the gas-phase reaction As(NEt2)3 → AsH(NEt2)2 + EtN=CHMe
functional: PBE0-D3(BJ)
remark: not checked against measurements
ΔH^‡(298 K), single step: 294.5 kJ/mol
single-step entropy of the transition state relative to the reactants at 298 K and 1 bar: -9 J/(mol K)

Sc₂RuSi₂ [C2/m], structure optimized with r2SCAN, axes chosen so that a > c > b
functional: LAK + Boltzmann transport with a constant relaxation time
remark: the same calculation in r2SCAN missed its lab check on Hall coefficients for a constant mean free path; a component's sign depends on the scattering that is assumed; so anisotropic that a polycrystal's value can lie far from the mean
directionally averaged low-field Hall coefficient R_0 at T = 295 K: 7.74 ×10⁻¹⁰ m³/C

gaseous CF2Br, name: bromodifluoromethyl radical
functional: r2SCAN-D4//ωB97X-D3(BJ)
adiabatic ionization potential: 8.43 eV

gas-phase reaction SI → S + I
functional: a collision-limit estimate on CCSD(T)//PBE0-D3(BJ)
remark: not checked against measurements; spin-orbit coupling is treated only roughly
maximum possible log10 k∞ at 200 °C, k∞ in s⁻¹: -7.6
maximum possible log10 k∞ at 300 °C, k∞ in s⁻¹: -3.7
maximum possible log10 k∞ at 400 °C, k∞ in s⁻¹: -0.9

OH-terminated amorphous SiO₂ (4.1 OH nm⁻²), MoF6 adsorbed on a full inhibitor layer of acetic acid (bound by AcOH + OH* → C2H3O2* + H2O; 3.4 per nm²), in-plane cell area 1.45 nm²
functional: rev-vdW-DF2//r2SCAN+rVV10
remark: not checked against measurements; one patch of a glass that a learned potential made; the slab has a lower form
energy of molecular adsorption, with negative values meaning bound: -0.24 eV

β-LiPb [Pm-3m]
functional: RPBE
remark: not checked against measurements; the lattice has imaginary phonons at 295 K in one or more functionals
squared Drude plasma energy: 76.6 eV²

added Al atom in a-In₂O₃, +3 charge state, average over supercells
functional: PBEsol on r2SCAN geometries
remark: not checked against measurements; a learned potential made the glass
E_m (10 Å, from lowest-energy site): 2.91 eV

charge-compensated Ho-doped tetragonal Hf₀.₅Zr₀.₅O₂ (P42/nmc) with Ho on 6.25% of cation sites and vacancies on 1.56% of O sites, stress-free, Hf₁₅Zr₁₅Ho₂O₆₃ SQS supercell, one configuration
functional: DFT-PBEsol
remark: not checked against measurements
mean electronic dielectric constant: 5.33

zincite (zinc(II) oxide), fluorine–vacancy pair moving on the oxygen sublattice, path: the lowest for long-range travel within one plane, charge +1
functional: DFT-r2SCAN
remark: a rival form or path lies close; not checked against measurements
migration barrier at a hydrostatic volumetric strain of -1.5%: 2.541 eV
migration barrier at a hydrostatic volumetric strain of +1.5%: 2.198 eV
activation energy for migration under +2% biaxial strain in the (001) plane: 2.157 eV
lowest migration barrier over all orientations with uniaxial stress along [100] giving -1% strain: 2.378 eV
lowest migration barrier over all orientations with uniaxial stress along [100] giving +1% strain: 2.338 eV

Pt₂Al₃ [P-3m1], aluminum interstitial (Alᵢ), lowest-energy non-dumbbell interstitial found, in an open site
functional: r2SCAN + dilute-defect thermodynamics
remark: not checked against measurements
effective formation energy at 300 °C in the stoichiometric crystal: 1.48 eV
apparent activation energy of defect formation at 300 °C for a 0.2 at.% Al excess: 0.74 eV
apparent activation energy of defect formation at 300 °C for a 0.2 at.% Pt excess: 2.46 eV

boron phosphide (BP) [F-43m], Sb on P's site at the coherent twin boundary on (111), rotation twin, charge state 0, relative to the same site in the bulk
functional: HSE06 on r2SCAN geometries (VASP)
remark: not checked against measurements
E_seg (hexagonal stacking, 1.0 Å from the fault midplane toward the cation face): -0.120 eV
site energy at 1.6 Å from the fault center toward the anion face (cubic stacking): -0.030 eV

clean TiN(100) surface, MoOF4 adsorbed on a full inhibitor layer of acetic acid (bound by AcOH → C2H3O2* + ½ H2; 5.6 per nm²), in-plane cell area 1.78 nm²
functional: r2SCAN+rVV10
remark: not checked against measurements; its electronic state is in doubt; the adsorbed precursor is ionized, so this holds only at about one per cell
energy of molecular adsorption, with negative values meaning bound: -1.38 eV

diamond cubic silicon, chromium in an interstitial position (Crᵢ), charge +1, spin 5/2, about Td symmetry, nucleus: Si with 4 Si at 2.36 Å, 6.09 Å from the atom with the most spin, mean of 24 alike
functional: DFT-HSE06
remark: the isotropic part lacks core polarization
Fermi-contact hyperfine coupling a for silicon-29: -0.55 MHz
²⁹Si anisotropic hyperfine parameter b (with A∥ = a + 2b): -0.12 MHz

Al₂SiO₅ glass, reaction Al-O + H2O → Al-OH + H-O of one molecule with one Al-O bond, reaction product for a single bond of length 1.92 Å selected for low TS energy, target Al bound to 5 O, departing O bound to 3 Al at 124° and 127° from the bond
functional: r2SCAN+rVV10
remark: a learned potential made the glass; other bonds change too
Al–O distance for the scissile bond (attacked to departing atom): 2.61 angstrom
d(Al–O) between the attacked atom and the O from the molecule: 1.86 angstrom
d(O_molecule–H_transferred): 3.13 angstrom
distance between the leaving O and the transferred H: 1.01 angstrom

bare Mo(110), ordered monolayer of the phosphonic acid C6H7O3P (R-PO(OH)2 → RPO3H* + ½ H2, R = phenyl)
functional: r2SCAN+rVV10 on rev-vdW-DF2 geometries
remark: this kind of calculation missed its lab check
packing density with the lowest energy per molecule among 3.58, 4.09 and 4.77: 4.77 molecules/nm²

the aqueous cleavage of the Si-O bond of Si(OH)2-O in the ring Si(OH)2O(Si(OH)2O) (a cluster model of strained SiO2) by F⁻, 3 further explicit waters, etchant at 1 mol/L, associative path
functional: PBE0-D3(BJ)/SMD//B3LYP-D4
remark: this method missed its lab check
Gibbs free energy of association of the separated reactants into the reactant complex at 25 °C: -8.3 kJ/mol
ΔG_TS1 relative to the sum of the isolated reactants (Si–F bond making, T = 25 °C): 21.2 kJ/mol
free energy ΔG of the reaction intermediate referenced to infinitely separated reactants (adduct, 25 °C): -37.9 kJ/mol
G(TS2) − G(separated reactants) for the Si–O bond-breaking step at 25 °C: -31.5 kJ/mol
relative free energy of the product complex (PC) at 25 °C, with the sum of the isolated reactants set to zero: -72.4 kJ/mol

reactant complex of the gas-phase protolysis Co(tmeda)Cl2 + HCOOH → Co(tmeda)(HCOO)Cl + HCl, quartet; tmeda: tetramethylethylenediamine
functional: ωB97X-D3(BJ)
entropy with respect to the infinitely separated reactants (298 K, 1 bar): -167.1 J/(mol K)
Σq_Hirshfeld (atoms of reactant 1): -0.03 e
α minus β electron population on the first reactant's atoms: 2.97

α-Al2O3 [R-3c], Ge on Al's site, charge -2, spin 1/2, about C3 symmetry, nucleus: Al with 6 O at 1.87 to 2.06 Å, 2.94 Å from the atom with the most spin
functional: DFT-HSE06
remark: this charge is never the stable one; the isotropic part lacks core polarization
isotropic component of the aluminum-27 hyperfine interaction: 39.6 MHz
axial hyperfine coupling constant b of ²⁷Al with A∥ = a + 2b: 5.27 MHz

interstitial O in a stack of amorphous HfO₂ sandwiched between W(110) electrodes, with an excess of 6.2 O per nm², in the electrode, 3.4 Å from interface 1, 8.8×10¹³ cm⁻²
functional: DFT-r2SCAN
remark: one site in one model; includes a wider rearrangement of the stack; only its sign was checked against measurements
change in the barrier to electrons at the gate electrode (positive when the effective work function goes up): -0.03 eV

one Pt atom on free-standing monolayer 1T-HfS2 with one S vacancy in the upper face
functional: RPBE on r2SCAN+rVV10 geometries
remark: not checked against measurements
penetration barrier from above, relative to the landing site: 3.15 eV
permeation barrier through the sheet from the lower side, relative to the adsorption site where the atom lands: 1.07 eV

aqueous cleavage of the Si-O bond of Si(CH3)3-OSi(OH)3 (a cluster model of a silylated oxide or low-k film) by HF with H3O⁺, microsolvated by 3 additional H2O, c(preassociated etchant) = 1 mol/L, direct path without an adduct
functional: ωB97M-V/SMD//B3LYP-D4
remark: this method missed its lab check
Gibbs free energy of association of the separated reactants into the reactant complex at 25 °C: 23.9 kJ/mol
ΔG‡ relative to separated reactants (Si–F forming, Si–O breaking, 3 H transfers, 25 °C): 90.8 kJ/mol
relative free energy of the product complex (PC) at 25 °C, with the sum of the isolated reactants set to zero: 9.9 kJ/mol

amorphous In-Ga-Zn-O (In:Ga:Zn = 5:1:3), O atom (neighbours Zn at 1.98 Å (which has 4 O), Zn at 2.02 Å (5 O), In at 2.14 Å (6 O), In at 2.28 Å (5 O); 2.56 Å from the defect) at interstitial H (charge -1; as H on metal; nearest metals In at 1.8 Å, Zn at 1.9 Å, In at 2.7 Å, Zn at 2.8 Å and Zn at 3.6 Å)
functional: LAK ΔSCF on r2SCAN geometries
remark: not checked against measurements; a learned potential made the glass; usually not the lowest form at this charge; without the cell's charged background, about 0.2 eV higher per unit of positive charge
O 1s XPS binding energy shift vs. the mean over O atoms in the defect-free film: -0.68 eV

solid Li8(OtBu)8, I-4 molecular crystal with 1 formula unit in the primitive unit cell
functional: rev-vdW-DF2
remark: the crystal's structure is less sure, from a coarse mesh
density ρ: 1.036 g/cm^3
lattice constant a: 12.798 Å
lattice constant c: 12.531 Å
lowest optical phonon frequency ω_opt(Γ): 39 1/cm

MAX-phase Ti₂GeC, structure optimized with r2SCAN
functional: LAK
ρ₀λ product along a (constant mean free path approximation): 11.4 ×10⁻¹⁶ Ω m²
c-axis ρ₀λ figure of merit in the constant-mean-free-path approximation: 15.2 ×10⁻¹⁶ Ω m²
ρ×λ figure of merit (constant mean free path, from the isotropic average of the conductivity tensor): 12.4 ×10⁻¹⁶ Ω m²

β-silicon nitride, oxygen-aluminum pair (Oᵢ–Al(Si)), charge 0, spin 1/2, about C1 symmetry, nucleus: Si with 4 N at 1.72 to 1.74 Å, 3.07 Å from the atom with the most spin
functional: DFT-HSE06
remark: the isotropic part lacks core polarization
²⁹Si principal hyperfine coupling constant (smallest in magnitude): 11.9 MHz
²⁹Si A-tensor principal component of second-largest magnitude: 12.6 MHz
largest-magnitude principal value of the ²⁹Si hyperfine tensor: 13.1 MHz

aqueous reaction with reactants H₂O and InCl₂(SbH₂)(H₂O) and products InCl₂(OH)(H₂O) and SbH₃, un-ionized molecules at 1 M in pure water, without explicit solvation
functional: LC-ωPBE-D3(BJ)/SMD//B3LYP-D4
remark: checked against only a few measurements
reaction Gibbs energy Δ_rG at 25 °C: 59.5 kJ/mol

w-Zn₀.₆₇Mg₀.₃₃O with 4.17% Al and 2.08% compensating vacancies on the cation sublattice, stress-free, Zn₂₉Mg₁₆Al₂O₄₈ SQS supercell, one configuration
functional: DFT-r2SCAN
remark: not checked against measurements
piezoelectric coupling coefficient k_t^2: 12.7 %

bare amorphous InGaZnO₄ substrate, surface Zn atom (bonded to 3 O, and to O of the adsorbate; 1.3 Å below the adsorbate-free surface's top heavy atom) beside reacted H2O2 (split into HO2 (on Zn) and H (on O)), coverage 0.86 × 10¹⁴ cm⁻²
functional: r2SCAN on r2SCAN+rVV10 geometries
remark: one small patch, and a learned potential made the glass; other products may be lower
Q_Bader of Zn (ground state): 1.30 e
Q_Bader of Zn (final state, incl. core-hole charge): 1.90 e

dissociative (e,2e) ionization of gas-phase Zn(O₂CH) to Zn⁺ and neutral O₂CH
functional: ωB97M-V//ωB97X-D3(BJ)
remark: not checked against measurements
thermochemical reaction threshold ΔE(0 K): 11.59 eV

m-hafnia, hafnium vacancy (V(Hf)), charge +1, spin 1/2, about C1 symmetry, nucleus: O with 3 Hf at 2.10 to 2.22 Å and 1 O at 2.19 Å, with the most spin
functional: DD-PBE0 on HSE06 geometries
remark: a lower, rearranged state exists; the state is in doubt
¹⁷O isotropic hyperfine coupling constant: -36.0 MHz
¹⁷O dipolar hyperfine coupling T (A∥ = a_iso + 2T): -104 MHz
e²qQ/h for ¹⁷O: -10.7 MHz
site spin magnetisation (Voronoi-cell integration): 0.661 electrons

aqueous conversion of [ScF(OH)(H2O)4]⁺ (octahedral, singlet) to [ScF(OH)(H2O)5]⁺ (capped trigonal prismatic, singlet), equation balanced using liquid H2O
functional: ωB97M-V/SMD//B3LYP-D4 with 12 explicit outer waters and a learned potential's vibrations
remark: not checked against measurements; unsure by about 10 kJ/mol
ΔG°(25 °C): 20.0 kJ/mol

reaction Ru(C2H5)Cp(CO)* → Ru(C2H5)(CO)* + (Cp)* on Ru(0001)
functional: r2SCAN+rVV10//rev-vdW-DF2
remark: the same calculation in rev-vdW-DF2 missed its lab check; DFT didn't follow the whole path
activation energy from the adsorbed reactant: 0.64 eV